Calculated properties

We ran DFT-PBEsol on SnC [P63mc, no. 186] and found that its electron band mass is 0.08 m_e.
We ran AM05 on BaSrHf2O6 [P4/mmm, no. 123] (-2% uniaxial deformation along [001]) and found that its electron band mass is 0.46 m_e.
We ran GLLB-SC on zinc-blende BP [F-43m] and found that its electron band mass is 0.32 m_e. When it is measured, the electron mass is 0.67 m_e (zincblende, 300 K).
We ran DFT-r2SCAN on Mg3CdZn2Te6 [P3m1] and found that its electron band mass is 0.15 m_e.
When SrSnS3 [Pnma, no. 62] (uniaxial ε_[100] = +4.5%, ε⊥ = 0) is calculated with DFT-PBEsol, the electron band mass is 0.56 m_e.
We ran DFT-PBE on In2GaAlP4 [R3m, no. 160] and found that its electron band mass is 0.10 m_e.
When ScGaN2 [R-3m] (+3% uniaxial strain along [11-20], other dimensions held) is calculated with DFT (LDA), the electron band mass is 0.51 m_e.
We ran GFN1-xTB (tight binding) on ordered Sn0.125Si0.875C [Cm, no. 8] (-1.5% uniaxial deformation along [001]) (remark: doubtful) and found that its electron band mass is 0.59 m_e.
We ran DFT-PBEsol on ordered Ge0.125Si0.875C [P3m1, no. 156] (+2% uniaxial deformation along [0001]) and found that its electron band mass is 0.36 m_e.
We ran PBE+D3(BJ) on KLiHI [P4mm, no. 99] ((100) in-plane biaxial strain of +3%, no out-of-plane cell relaxation) and found that its electron band mass is 0.61 m_e.
When Na2SnPbI6 [P4/mmm, no. 123] is calculated with DFT-PBEsol, the electron band mass is 0.10 m_e.
We ran PBE+D3(BJ) on Cu2GaAlTe4 [I-4, no. 82] (+2.4% uniaxial deformation along [100]) and found that its electron band mass is 0.05 m_e.
When willemite-II Si3N4 [I-43d, no. 220] is calculated with DFT-PBEsol, the electron band mass is 0.61 m_e. Experiment gives Si3N4 (amorphous) an electron mass of 0.5 m_e (film, approximate value).
We ran RPBE on Mn2P2O7 [P21/c, no. 14] (remark: not the ground state) and found that its electron band mass is 3.50 m_e.
We ran PBE+D3(BJ) on BiAlO3 [R-3c, no. 167] and found that its electron band mass is 0.47 m_e.
When Li5TaSe5 [C2/m, no. 12] is calculated with DFT-PBE (remark: doubtful), the electron band mass is 0.32 m_e.
When Sr2LaRuO6 [R-3, no. 148] is calculated with DFT-PBEsol (remark: doubtful: the gap is so narrow that the bands may be inverted), the electron band mass is 0.79 m_e.
We ran DFT-PBEsol on Mg2ZrTiO6 [Amm2, no. 38] and found that its electron band mass is 0.52 m_e.
When InGa2AlO6 [Cm, no. 8] (under biaxial strain of +1.6% in the (001) plane) is calculated with DFT-PBE, the electron band mass is 0.25 m_e.
When Be2InN2Cl [P-6m2, no. 187] is calculated with DFT-PBEsol, the electron band mass is 0.25 m_e.
When InGaAlN3 [P3m1, no. 156] (under biaxial strain of +0.75% in the (0001) plane) is calculated with DFT-r2SCAN, the electron band mass is 0.18 m_e.
We ran DFT-PBEsol on Sc2B3N5 [R3m, no. 160] (remark: doubtful) and found that its electron band mass is 2.03 m_e.
We ran DFT-PBEsol on CdGa2GeN4 [I-4, no. 82] (under biaxial strain of -0.75% in the (001) plane) and found that its electron band mass is 0.13 m_e.
When HfSnGeSi3N8 [Pm, no. 6] is calculated with LAK, the electron band mass is 0.39 m_e.
When HfZr2TiO8 [I-42m, no. 121] (-1.5% uniaxial deformation along [100]) is calculated with mBJ, the electron band mass is 3.76 m_e.
We ran rSCAN on Pb2TiHfO6 [P4/mmm, no. 123] (remark: doubtful) and found that its electron band mass is 0.79 m_e.
When Li2CO3 [C2/m, no. 12] is calculated with DFT-PBE, the electron band mass is 1.68 m_e.
We ran DFT-r2SCAN on BaCaZr2O6 [P4/mmm, no. 123] (lattice parameters set to SrCaZr2O6 values) and found that its electron band mass is 0.51 m_e.
We ran DFT-PBE on ordered GeS0.5Se1.5 [C2, no. 5] and found that its electron band mass is 1.00 m_e.
We ran WC on β-Ge3N4 [P63/m] (+1.2% biaxial strain in the (0001) plane) and found that its electron band mass is 0.22 m_e.
We ran DFT-PBEsol on Cs2NaBiF6 [Fm-3m] (on the lattice of Cs2CuBiF6) and found that its electron band mass is 1.32 m_e.
When ScInAl2O6 [R3] is calculated with DFT-PBEsol, the electron band mass is 0.41 m_e.